Calculations on the As–vacancy pair in diamond-cubic germanium (total magnetic moment 0 μB for q = -1 and 1 μB for q = -2) with HISS (remark: the spin is unsure; such values missed their lab check) yield an emission FWHM at 0 K for electron capture in charge state -1 of 0.09 eV and a spectral width of the emission at T = 0 K (h⁺ capture, initial q = -2) of 0.06 eV. Calculations on *CH$_{3}$CH$_{2}$I → *C$_{2}$H$_{5}$ + *I on Ru(0001) predosed with chlorine to 5.9 atoms nm⁻² (surface cell area 1.02 nm²) with harmonic transition-state theory on optB88-vdW//rev-vdW-DF2 (remark: the same calculation in rev-vdW-DF2 missed its lab check on clean surfaces' barriers) yield a log10 k$_{fwd}$ (s⁻¹) at 200 °C of 2.3, a log10 k$_{fwd}$ (s⁻¹) at 300 °C of 4.1, a log10 k$_{fwd}$ (s⁻¹) at 400 °C of 5.4 and a log10 of the reverse reaction rate per site in s⁻¹ at unit coverages and 300 °C of -3.5.